According to BEEF-vdW, monoclinic Pb2Cd2SSe3 in Cm (under 3 GPa) (remark: doubtful) has an electron effective mass m* of 0.21 m_e.
According to v2-sregTM, trigonal Sn3PtS3Se5 in P3m1 has an electron effective mass m* of 0.51 m_e.
According to PBEsol, orthorhombic Zn6Hg2S6TeSe in Imm2 ((001) plane strained biaxially by +0.8%) has an electron effective mass m* of 0.09 m_e.
According to HSE06+D3, rhombohedral CB4Cl6O in R3m (+4.5% shear, axes [11-20] and [0001]) (remark: doubtful: two programs disagree under rVV10) has an electron effective mass m* of 2.66 m_e.
According to rVV10, monoclinic C6H9N3Te2 in P21 has an electron effective mass m* of 0.80 m_e.
According to MS1, triclinic C2H7N3O2 in P-1 (under 2 GPa) has an electron effective mass m* of 3.12 m_e.
At the PBEsol level, orthorhombic TlVF8 in Amm2 (under uniaxial strain of -1% in the [001] direction) shows an electron effective mass m* of 0.50 m_e.
According to HSE06, monoclinic Cs2CaZn2S4 in C2/m (under uniaxial strain of +2% in the [010] direction) has an electron effective mass m* of 0.30 m_e.